Calculated properties

When Na$_4$TiSiF$_{12}$ in R$\bar{3}$m (same cell size and shape as Na$_4$MnSiF$_{12}$) is calculated with DFT (LDA), the calculated E$_g$ is 4.9 eV.

When GaAl$_2$Sb$_3$ in P3m1 (+2.4% (10$\bar{1}$0) biaxial strain) is calculated with HSE03, the calculated smallest direct gap is 0.833 eV.

When SbB3N4 in Pmm2 is calculated with vdW-DF-cx, the density of states within about 0.2 eV of the Fermi energy is 0.225 states/eV per atom.

When ZrHf$_2$TaSi$_8$ in C222 (same cell size and shape as ZrTi$_2$TaSi$_8$) is calculated with DFT (r2SCAN), the calculated E$_g$ is 0.0 eV.